Calculated properties

crystal  case  theory  remark  result
In_ad on free-standing ML 2H-MoTe2  -  HSE06  the defect holds the carrier little better than the perfect sheet does; a charge is only barely stable; such values missed their lab check  transition level above valence band (0/-1) 1.50 eV; transition level below conduction band (0/-1) 0.07 eV; transition level relative to the vacuum level (0/-1) -3.71 eV
adsorbate-free Mo(110)  surface Mo atom (bonded to 2 H and 10 Mo, and to As of the adsorbate; 0.1 Å above the adsorbate-free surface's top heavy atom) beside reacted AsH3 (split into As (on Mo) and 3 × H (on Mo)), coverage 0.89 per nm²  r2SCAN on r2SCAN+rVV10 geometries  other products may be lower  Bader charge of Mo (ground state) 0.40 e; Bader charge of Mo (with the core hole, counting its charge) -0.06 e
low-density a-InGaZnO4 (ρ = 5.53 g/cm³)  O atom (bonded to 1 In, 1 Ga and 1 Zn at 1.86 to 2.05 Å), defect-free, quenched sample 3  r2SCAN  such values missed their lab check; a learned potential made the glass  quadrupole coupling C_Q of ¹⁷O 4.85 MHz; field-gradient asymmetry η 0.62
gaseous Zn(NHMe)  name: (methylamido)zinc  ωB97X-D3(BJ)  -  zero-point energy 1.436 eV; lowest harmonic wavenumber 122 cm-1; highest harmonic wavenumber 3575 cm-1
reactant complex of the gas-phase reaction HfCpCl3 + Si(NH2)3 → HfCpCl2 + SiCl(NH2)3  doublet; second reactant: a molecular model of a K centre, which is a threefold Si with an unpaired electron; surface modeled: silicon nitride  ωB97M-V//ωB97X-D3(BJ)  not checked against measurements; strong spin-orbit coupling is left out  enthalpy at 298 K relative to the separated reactants -116.6 kJ/mol
wet-etch step in which HF in water breaks the Si-O bond of the SiO2 cluster model SiF3-OSi(OH)3  3 further explicit waters, etchant at 1 mol/L, associative path  LC-ωPBE-D3(BJ)/SMD//B3LYP-D4  this method missed its lab check  Gibbs energy barrier at 25 °C (largest rise from the reactants or any minimum reached first) 31.3 kJ/mol; log10 of the Eyring rate per bond in s⁻¹ (25 °C, 1 mol/L of etchant) 7.3
P42/mnm SnO2 with [As_Sn] = 1.1×10²¹ cm⁻³ (4.17% of Sn sites)  periodic array of neutral dopants, at the undoped r2SCAN lattice, no spin-orbit coupling  r2SCAN  not checked against measurements  number of free electrons per dopant 1
gas-phase oxidative addition Ir(C2H4)Cp + CH3OH → IrH(C2H4)(CH3O)Cp  -  PBE0-D3(BJ)//ωB97X-D3(BJ)  the same calculation in ωB97M-V missed its lab check on transition metals' reaction enthalpies  reaction enthalpy at 298 K -88.3 kJ/mol